According to r²SCAN, Fe3Ni in P4/mmm has a R at λ = 450 nm of 58 %, a R at λ = 550 nm of 61 %, a R at λ = 633 nm of 57 % and a R at λ = 650 nm of 58 %.
According to r²SCAN+rVV10, SrPb2Sb2 in R-3m, rhombohedral has a R at λ = 450 nm of 58 %, a R at λ = 550 nm of 51 %, a R at λ = 633 nm of 49 % and a R at λ = 650 nm of 49 %.
According to r²SCAN, ScW in P4/nmm, tetragonal has a R at λ = 450 nm of 51 %, a R at λ = 550 nm of 49 %, a R at λ = 633 nm of 54 % and a R at λ = 650 nm of 55 %.
At the r²SCAN level, Ca2Rh5ZnSi2 in P4/mbm, tetragonal shows a R at λ = 450 nm of 42 %, a R at λ = 550 nm of 56 %, a R at λ = 633 nm of 56 % and a R at λ = 650 nm of 55 %.
At the r²SCAN+rVV10 level, KThPt2Sb2 in P-3m1 shows a R at λ = 450 nm of 26 %, a R at λ = 550 nm of 42 %, a R at λ = 633 nm of 52 % and a R at λ = 650 nm of 51 %.
According to r²SCAN, Pt3Ga2Sn in P21/m, monoclinic has a R at λ = 450 nm of 49 %, a R at λ = 550 nm of 50 %, a R at λ = 633 nm of 52 % and a R at λ = 650 nm of 53 %.
According to r²SCAN, Y4MgAg5 in P4/mmm, tetragonal has a R at λ = 450 nm of 46 %, a R at λ = 550 nm of 53 %, a R at λ = 633 nm of 57 % and a R at λ = 650 nm of 58 %.
According to r²SCAN, CaIrAs in Cmcm, orthorhombic has a R at λ = 450 nm of 48 %, a R at λ = 550 nm of 53 %, a R at λ = 633 nm of 56 % and a R at λ = 650 nm of 55 %.
At the r²SCAN level, YHfGa6 in P4/mmm, tetragonal shows a R at λ = 450 nm of 67 %, a R at λ = 550 nm of 63 %, a R at λ = 633 nm of 64 % and a R at λ = 650 nm of 64 %.
According to r²SCAN, Ni2PtAl in P4/mmm has a R at λ = 450 nm of 62 %, a R at λ = 550 nm of 65 %, a R at λ = 633 nm of 65 % and a R at λ = 650 nm of 66 %.
At the r²SCAN level, NbPt4Be3 in P4/mmm, tetragonal shows a R at λ = 450 nm of 52 %, a R at λ = 550 nm of 55 %, a R at λ = 633 nm of 58 % and a R at λ = 650 nm of 59 %.
According to r²SCAN, LaY3Rh4 in R-3m has a R at λ = 450 nm of 40 %, a R at λ = 550 nm of 41 %, a R at λ = 633 nm of 51 % and a R at λ = 650 nm of 53 %.
At the r²SCAN level, PbY2O2 in I4/mmm, tetragonal shows a R at λ = 450 nm of 22 %, a R at λ = 550 nm of 44 %, a R at λ = 633 nm of 66 % and a R at λ = 650 nm of 67 %.
At the r²SCAN+rVV10 level, Y5AlTe4 in I4/m, tetragonal shows a R at λ = 450 nm of 29 %, a R at λ = 550 nm of 34 %, a R at λ = 633 nm of 34 % and a R at λ = 650 nm of 34 %.
According to r²SCAN, Cr3NiSb4 in P-3m1, trigonal has a R at λ = 450 nm of 45 %, a R at λ = 550 nm of 50 %, a R at λ = 633 nm of 48 % and a R at λ = 650 nm of 49 %.
According to r²SCAN+rVV10, SiTe in P-3m1 has a R at λ = 450 nm of 48 %, a R at λ = 550 nm of 60 %, a R at λ = 633 nm of 57 % and a R at λ = 650 nm of 55 %.